Calculated properties

[r²SCAN] Ti(SeO3)2 (P21/c): κ_lat along the a axis at room temperature from the phonon Boltzmann equation in r2SCAN = 1.75 W/m-K, κ_L along b at room temperature (r2SCAN, phonon BTE) = 1.50 W/m-K, phonon thermal conductivity along the c axis at room temperature from r2SCAN Boltzmann transport calculations = 1.08 W/m-K, cutoff MFP giving half of the total lattice thermal conductivity at room temperature by the BTE with the r2SCAN meta-GGA = 2.0 nm, r2SCAN-BTE orientationally averaged lattice thermal conductivity at room temperature in the isotopically pure limit = 1.47 W/m-K, 4-phonon to total scattering rate ratio for heat-carrying modes (phonon BTE, r2SCAN, 300 K) = 29.5 %